With LDA, we obtain for low quartz (silica) a total energy with respect to the P41212 structure of -11.73 meV atom⁻¹.